First-principles data

At the DD-RSH-CAM with spin-orbit coupling level, stannite Cu₂ZnSiTe₄ shows a calculated DD-RSH-CAM direct–fundamental gap difference Eg,dir − Eg of 0.10 eV.
At the DFT-r2SCAN level, Cu2SeCl [I-42d] shows a net magnetization of 0.0 Bohr magnetons per atom.
At the DFT-r2SCAN level, the (331) surface of ZnSe [Fm-3m] (remark: perhaps lowered by a distortion) shows a surface energy per unit area of 0.2 J m⁻². In experiments on ZnSe (F-43m), the surface energy is 0.6 J/m² ((110) face, fracture energy, fracture experiments).
According to r²SCAN+rVV10, the (110) surface of CaTe₂O₅ [P2₁/c] has a surface energy per unit area of 0.5 J m⁻².
According to the study of doping limits (r²SCAN+rVV10, against HSE06's band edges), GeSi₇ [P4̄3m] has an n-type Fermi-level limit below EC of -1.33 eV and a p-type Fermi-level pinning energy above the valence-band maximum of -1.44 eV.
According to r²SCAN+rVV10, the tantalum vanadium sulfide Ta₂VS₆ [Cm] has an E_exf per unit area of 21.6 meV/Å^2.
According to DFT-HSE06, Cs2KSb2Br9 [P-3m1] has a calculated bandgap energy of 2.4 eV.
At the DFT-r2SCAN level, intermetallic LiMn₂Al₈ [Pbam] shows a G of 44 GPa and a Young's modulus of elasticity of 112 GPa.
According to PBEsol, at the ground state's structure, GdMoO₄F [P2₁/c] has an estimated energy of the trivalent cerium 5d state below the bottom of the conduction band of 0.11 eV.
At the DFT-r2SCAN level, the hafnium osmium germanide HfOsGe [P6̄2m] shows a G of 109 GPa and a Young's modulus of elasticity of 282 GPa.
At the DFT-r2SCAN level, the (102) surface of zirconium nickel germanide ZrNiGe₂ [P4/nmm] shows an electron work function of 4.4 eV.
According to DFT-HSE06, indium(I) tetrafluoroborate [Pnma] has a calculated direct band gap of 5.29 eV.